We ran PET-OMAD-S (machine-learned potential) on Ag2Cu3InSn2 (space group #6) ((100) in-plane biaxial strain of +2%) and found that its E(ε) − E(0) is 3.745 meV/atom and its average in-plane stress (tensile positive) is 1.712 GPa.
We ran PBEsol on HfWN2 (space group #156) (lattice fixed to that of TiWN2) and found that its DOS near EF (about ±0.2 eV) is 0.222 states/eV per atom and its ⟨vF⟩ is 2.593 10⁵ m/s.
When epsilon-FeSi (space group P213) (-4.5% uniaxial strain along [111], other dimensions held) is calculated with PBEsol, the E(ε) − E(0) is 34.73 meV/atom and the axial stress under uniaxial loading (tensile positive) is -24.14 GPa.
When Ga2AlP3 (space group #119) (under 4 GPa) is calculated with GLLB-SC, the computed minimum direct band gap is 2.807 eV.
When a two-dimensional crystal of GaS is calculated with HSE06, the computed band-gap energy is 3.38 eV.
We ran PBEsol on TaNbO5 (space group #8) (remark: doubtful: it includes the strain energy of another functional's geometry) and found that its heat of formation is -2.67 eV/atom.
We ran LDA on GeSi2 (space group #74) (under 4.5 GPa) (remark: doubtful: the gap is so narrow that the bands may be inverted) and found that its hole eff. mass (directional harmonic avg.) is 0.190 m₀.
We ran PBE on ordered Ge0.75Si0.25O2 (space group #5) ((010) in-plane biaxial strain of -0.8%) and found that its a-axis lattice constant is 7.147 Å, its lattice parameter b is 7.222 Å, its cell length c is 7.146 Å, its ρ_calc is 3.367 g/cm3, its average nearest-neighbor distance is 1.709 Å and its minimum distance from Si to its nearest neighbors is 1.635 Å.